DFT results

| compound | space group | theory | remark | result |
|---|---|---|---|---|
| Na<sub>5</sub>MgSnSb | Pmmn | G0W0 with spin-orbit coupling | - | theoretical bandgap 0.8 eV |
| monoclinic Li5AuN2 | No. 12 | r²SCAN | - | crystal density 4.81 g cm⁻³; E<sub>compound</sub> − E<sub>competing</sub> phases 17 meV per atom; cohesive energy per atom 3.05 eV/atom |
| Nb<sub>6</sub>AuCd | Pm-3 | r²SCAN | the magnetic order is undecided | net magnetization 0.2 μB/atom |
| LiBH4 | F-43m | HSE06 | - | theoretical bandgap 7.7 eV |
| cadmium stannate | Pbam | HSE06 | - | enthalpy of formation -1.3 eV/atom |
| LaAlSi | I41md | r²SCAN | - | net magnetization 0.0 μB/atom |
| NbTc<sub>2</sub>Ge | Fm-3m | r²SCAN | - | ρ(300 K) for 8 nm × 8 nm wire from r2SCAN 23.5 μΩ-cm |
| CsPdCl3 | Pm-3m | r²SCAN+rVV10 | - | mean atomic volume 25 Å3/atom |